Calculated properties

aminated monoclinic HfO2(001), with 3.8 bridging NH2 and 3.8 bridging OH per nm², then modified (added HCl: 1.9 per nm²), recoil ejection of HfCl from the surface, one trajectory at a recoil energy of 25.11 eV, collective outward-normal kick to HfCl including bridging ligands, 6 Hf-O and 1 Cl-Hf surface bonds, Hf 3.18 Å below the highest atom, 1.06 nm² cell, 0 K, departing species defined as the kicked atoms and any ligands hanging on them, excluding any that split off by r²SCAN molecular dynamics (remark: may be off, as the trajectory didn't conserve energy well) => E_kin,n of the outgoing fragment at 11.8 fs 22.51 eV, E_kin,n of the outgoing fragment at 22.3 fs 19.24 eV, E_kin,n of the outgoing fragment at 35.8 fs 15.87 eV, E_kin,n of the outgoing fragment at 49.3 fs 12.77 eV, E_kin,n of the outgoing fragment at 64.3 fs 9.92 eV, E_kin,n of the outgoing fragment at 82.3 fs 7.12 eV
clean Al(111) surface after addition of 14.5 Cl/nm², recoil ejection of Cl from the surface, kick along the outward normal to the Cl atom, which has 1 Cl-Al bond to the surface and is outermost, 0.83 nm² cell at 0 K, one trajectory after a recoil of 4.307 eV, the departing fragment being the kicked atoms with any ligands that hung on them, less any that have broken away by r²SCAN molecular dynamics => E_kin,n of the outgoing fragment at 254.03 fs 0.28 eV, E_kin,n of the outgoing fragment at 347.09 fs 0.00 eV
rearranged form of amorphous Al2O3 with F, then modified (O replaced by 2 F: 1.8 per nm²), recoil ejection of AlF from the surface, centre-of-mass kick of 13.15 eV on AlF along the outward normal, anchored by 1 Al-O and 3 Al-F bonds, Al 1.46 Å under the highest atom, 1.11 nm² cell, 0 K, one trajectory, fragment defined as the kicked atoms plus attached ligands, excluding any that came off by r²SCAN molecular dynamics (remark: a learned potential made the glass) => E_kin,n of the outgoing fragment at 100.76 fs 1.45 eV, E_kin,n of the outgoing fragment at 121.87 fs 1.10 eV
clean Mo(110) surface after addition of 4.8 N/nm², recoil ejection of MoN from the surface, recoil of 10.92 eV along the outward normal given to the entire MoN group with the ligands it shares with neighbours, 10 Mo–Mo, 1 Mo–N and 2 N–Mo bonds to the surface, Mo 0.94 Å beneath the top atom, cell area 0.84 nm², 0 K, one trajectory, leaving fragment counted as the kicked atoms and ligands that stayed on, excluding any that detached by r²SCAN molecular dynamics => E_kin,n of the outgoing fragment at 143.53 fs 1.12 eV, E_kin,n of the outgoing fragment at 191.17 fs 0.45 eV
clean W(110) surface after addition of 28.3 H/nm², recoil ejection of WH from the surface, kick along the outward normal to the group WH as a whole, which has 10 W-W and 4 W-H bonds to the surface and whose W lies 1.73 Å below the highest atom, 0.85 nm² cell at 0 K, one trajectory after a recoil of 11.28 eV, the departing fragment being the kicked atoms with any ligands that hung on them, less any that have broken away by r²SCAN molecular dynamics => E_kin,n of the outgoing fragment at 178.2 fs 0.66 eV, E_kin,n of the outgoing fragment at 249.14 fs 0.35 eV, E_kin,n of the outgoing fragment at 332.56 fs 0.34 eV, E_kin,n of the outgoing fragment at 420.19 fs 0.29 eV
Si(111), with one H on each top Si atom, then modified (H replaced by I: 5.2 per nm²), recoil ejection of SiI from the surface, kick along the outward normal to the group SiI as a whole, which has 3 Si-Si bonds to the surface and whose Si lies 2.45 Å below the highest atom, 1.15 nm² cell at 0 K, one trajectory after a recoil of 29.17 eV, the departing fragment being the kicked atoms with any ligands that hung on them, less any that have broken away by r²SCAN molecular dynamics => E_kin,n of the outgoing fragment at 64.91 fs 20.36 eV, E_kin,n of the outgoing fragment at 74.87 fs 19.82 eV, E_kin,n of the outgoing fragment at 124.79 fs 1.69 eV
fluorinated monoclinic ZrO2(001) with 7.5 bridging F per nm², recoil ejection of ZrF from the surface, outward-normal kick to the whole ZrF group incl. shared ligands, 4 Zr-O, 1 Zr-F and 1 F-Zr bonds to the surface, Zr 1.14 Å below the highest atom, 1.07 nm² cell, 0 K, one trajectory, 12.28 eV recoil, departing fragment = kicked atoms plus ligands that stayed on them, minus any that broke away by r²SCAN molecular dynamics (remark: may be off, as the trajectory didn't conserve energy well) => E_kin,n of the outgoing fragment at 149.72 fs 0.37 eV, E_kin,n of the outgoing fragment at 212.71 fs 0.30 eV